Computed values

Formula & Case & Theory & Effective coordination number of Hf & Mean bond length of Hf [Å] & Effective coordination number of Zr & Mean bond length of Zr [Å] & Effective coordination number of O & Mean bond length of O [Å] \\
\hline
polar orthorhombic Hf0.5Zr0.5O2 (space group Pca2₁) & Hf16Zr16O64 SQS supercell, one configuration, matched to the polar phase's (001) plane at -3% biaxial strain, own lowest-energy orientation & r2SCAN+rVV10 & 6.8 & 2.125 & 6.8 & 2.137 & 3.4 & 2.129 \\